{"formula": "Bi1 La1 O1 S2", "case": "sheet, +3% equibiaxial in-plane strain", "xc": "RPBE", "ionization energy [eV]": 5.36}
{"formula": "tungsten sulfide selenide", "case": "sheet", "xc": "PBEsol+SOC", "remark": "doubtful", "ionization energy [eV]": 5.06}
{"formula": "ordered W0.5Mo0.5O3", "case": "sheet, -0.75% equibiaxial in-plane strain", "xc": "r2SCAN", "remark": "doubtful", "ionization energy [eV]": 8.26}
{"formula": "tin dibromide", "case": "sheet", "xc": "PBEsol", "ionization energy [eV]": 6.37}
{"formula": "ordered Sn0.5Si0.5SSe", "case": "sheet, -1.2% equibiaxial in-plane strain", "xc": "PBEsol", "remark": "doubtful", "ionization energy [eV]": 5.52}
{"formula": "Mg2H2O3", "case": "sheet", "xc": "LDA", "ionization energy [eV]": 3.74}
{"formula": "Bi1 Mn1 Sb1 Te4", "case": "sheet, +2.4% equibiaxial in-plane strain", "xc": "PBE+U", "ionization energy [eV]": 4.91}
{"formula": "Be1 P1 S3", "case": "sheet", "xc": "revPBE", "ionization energy [eV]": 5.90}
{"formula": "As1 F1 Pt1", "case": "sheet, εyy = +3%, other strain components zero, y in-plane and ⊥ shortest lattice vector", "xc": "HSE06", "remark": "doubtful", "ionization energy [eV]": 6.72}
{"formula": "indium monoiodide", "case": "sheet", "xc": "HSE06@PBE", "ionization energy [eV]": 5.28}
{"formula": "GeBiSbTe4", "case": "sheet, +2% uniaxial strain in its plane, at right angles to a shortest lattice vector", "xc": "PBEsol", "remark": "doubtful", "ionization energy [eV]": 5.29}
{"formula": "ordered W0.5Mo0.5Se2", "case": "sheet, +1% equibiaxial in-plane strain", "xc": "PBE", "ionization energy [eV]": 5.27}